{"compound": "amorphous Ga-Zn oxide (Ga:Zn = 1:5)", "system": "Zn atom (neighbours O at 1.93, 1.93 and 1.94 Å; nearest metal Zn at 2.88 Å; 1.83 Å from the defect) at an O vacancy (charge +1; the missing O was bonded to 4 Zn; nearest metals Zn at 1.8 Å, Zn at 2.1 Å, Zn at 2.3 Å, Zn at 2.5 Å and Zn at 3.4 Å)", "method": "LAK on r²SCAN geometries", "remark": "a learned potential made the glass; this form is never the stable one in HSE06", "net s spin on the atom (in its PAW sphere) [electrons]": 0.017, "net p spin on the atom (in its PAW sphere) [electrons]": 0.025, "net d spin on the atom (in its PAW sphere) [electrons]": 0.016}
{"compound": "threefold-coordinated Si with a dangling bond and three Si neighbours near the interface of SiO2 with Si0.75Ge0.25(001) pseudomorphically strained to Si", "system": "0.8 Å into the Si0.75Ge0.25 from interface 2, total charge 0, reaction: Si-H → bare Si + H in a nearby bond", "method": "r2SCAN meta-GGA", "remark": "one path at one site in one model; the products have a lower arrangement; the same calculation in HSE06 missed its lab check", "reverse barrier [eV]": 0.50, "reaction energy (final less initial state) [eV]": 1.84}
{"compound": "MFM capacitor at V = 0 (film: Pca21 Hf0.5Zr0.5O2 (001), both electrodes: Rh (110))", "system": "8 cation planes thick, ordered alloy, fcc Rh strained to fit the film, abrupt single-domain model, polarization counted from cubic fluorite", "method": "RPBE on r²SCAN+rVV10 geometries", "remark": "the same calculation in r2SCAN+rVV10 missed its lab check; includes any change in the interface's bonding", "change in the electron barrier on polarization switching (pointing away from the electrode minus toward it) [eV]": -0.11}
{"compound": "gas-phase reaction Al(CH3)2Cp → Al(CH2)Cp + CH4", "method": "ωB97M(2)//PBE0-D3(BJ)", "remark": "the same calculation in ωB97M-V missed its lab check on main-group barriers", "activation enthalpy at 298 K (one step) [kJ/mol]": 312.5}